First-principles data

| Crystal | Symmetry | Case | experiment | Method | Remark | Ionization energy [eV] |
|---|---|---|---|---|---|---|
| HfSn₄S₉Se | - | neutral sulfur vacancy (VS) (site 9 of 9) in a sheet, supercell size: 30 atoms | - | DFT (r2SCAN) | - | 5.8 |
| trigonal cobalt(II) fluorosulfate | P3̄, #147 | nanosheet, 2 ML | - | hybrid DFT (HSE06) | - | 8.2 |
| trigonal CdZn₂S₂Te(112̄0) | P3m1, #156 | t_film = 4.1 Å | - | SG4 | - | 5.7 |
| monoclinic RuAsSe(110) | P2₁/c, #14 | t_film = 8.2 Å | - | revTPSS | - | 5.0 |
| monoclinic CsAuSe₂S(001) | C2/c, #15 | t_film = 14.1 Å | - | DFT (r2SCAN) | - | 5.1 |
| tetragonal Fr₂SnI₄(100) | I4/mmm, #139 | t_film = 12.3 Å | - | DFT (r2SCAN) | - | 4.8 |
| Ag2HfCl6 | - | sheet | - | hybrid DFT (HSE06) | - | 7.9 |
| MgAs2O6 | P-31m | (11-20) surface, 7.2 Å film | - | hybrid DFT (HSE06) | - | 8.9 |
| K2LiScCl6 | I4/m | (100) surface, 13.8 Å film | - | HISS | - | 8.4 |
| tetragonal mercury(II) sulfide(101) | P4₂/mnm, #136 | t_film = 14.4 Å | HgS (phase not stated): ionisation energy = 5.9 eV (photoelectric threshold) | BLYP | - | 5.6 |
| zinc-blende CdSe | F-43m | (110) surface, 4.3 Å film | CdSe (wurtzite, P63mc): ionisation energy = 6.62 eV ((110) face, photothreshold) | DFT (LDA) | - | 5.8 |
| orthorhombic PbSn₂Te₃(010) | Immm, #71 | t_film = 6.3 Å | - | HISS+SOC | - | 4.4 |
| trigonal Ga₆P₅As(101̄0) | P31m, #157 | t_film = 11.6 Å | - | HISS | - | 6.0 |
| orthorhombic Zn₃S₂Se(110) | Cmc2₁, #36 | t_film = 11.3 Å | - | DFT (r2SCAN) | - | 6.2 |
| monoclinic aluminum(III) oxide(010) | C2/c, #15 | t_film = 5.7 Å | - | hybrid DFT (HSE06) | - | 8.1 |
| orthorhombic RbAuSe(100) | Cmcm, #63 | t_film = 13.5 Å | - | DFT (PBEsol) | - | 4.4 |
| Ag2GeTe3 | Cmc21 | (010) surface, 7.6 Å film | - | r²SCAN+D3(BJ)-ATM | - | 5.3 |
| orthorhombic BeGeN₂(010) | Pna2₁, #33 | t_film = 14.8 Å | - | DFT (LDA) | - | 6.2 |
| Ga₄Te₂SeS | - | nanosheet | - | DFT (r2SCAN) | - | 5.7 |
| monoclinic Ba₂Cu₂O₃(100) | C2/m, #12 | t_film = 19.4 Å | - | r²SCAN+D4 | - | 3.5 |
| β-CsBiS₂(001) | - | t_film = 10.8 Å | - | HSE12s | - | 4.9 |
| monoclinic Ta₂SnO₆(110) | C2/m, #12 | t_film = 3.5 Å | - | r²SCAN+rVV10 | doubtful: the cell's symmetry or starting geometry may have kept it from a lower structure | 6.7 |
| wolframite-type gallium orthotantalate(001) | - | t_film = 9.9 Å | - | DFT (LDA) | - | 7.1 |
| monoclinic In₃Ga₂PAs₄(010) | Cm, #8 | t_film = 6.2 Å | - | DFT (PBEsol) | - | 5.0 |
| CsBeBr3 | Cmc21 | (010) surface, 7.1 Å film | - | N12-SX | - | 7.0 |
| monoclinic Cu₂HgSiS₃Se(010) | Cm, #8 | t_film = 7.8 Å | - | DFT (PBEsol) | - | 5.7 |
| tetragonal KNa₄I₅(110) | I4/mmm, #139 | t_film = 9.8 Å | - | hybrid DFT (HSE06) | - | 6.5 |
| triclinic AuSbS₂(100) | P1̄, #2 | t_film = 10.7 Å | - | DFT (r2SCAN) | - | 5.9 |
| monoclinic Sc₂GaAlN₄(010) | C2/m, #12 | t_film = 7.7 Å | - | DFT (LDA) | - | 4.2 |
| tetragonal In₄GaAs₅(100) | I4̄, #82 | t_film = 19.0 Å | - | MS0 | - | 4.7 |
| orthorhombic silicon(IV) sulfide(010) | Pna2₁, #33 | t_film = 11.6 Å | - | hybrid DFT (HSE06) | - | 7.5 |
| tetragonal Na₂SrCoO₄(100) | I4̄, #82 | t_film = 14.2 Å | - | r²SCAN+rVV10 | - | 5.1 |